DFT results

| formula | symmetry | system | method | remark | result |
|---|---|---|---|---|---|
| amorphous oxide with a metal composition of In:Ga:Zn = 4:2:3 | - | In atom (bonded to 5 O; to 6 O without the defect; 2.45 Å from the defect) at an O vacancy (charge 0; the missing O was bonded to 1 In, 1 Ga and 1 Zn; nearest metals Ga at 1.7 Å, Zn at 1.9 Å, In at 2.4 Å, Zn at 3.0 Å and Zn at 3.5 Å) | r2SCAN | such values missed their lab check, which had only other elements; a learned potential made the glass | QCC C_Q for In-115 -159 MHz; η_Q 0.82 |
| CoSi2 | No. 225 | B interstitial, ground-state site, B displaces host Co from its site, 8-fold Si coordination, ejected Co off the lattice | r2SCAN | rough, from a coarse k-mesh | trace of the relaxation volume tensor -1.9 Å^3 |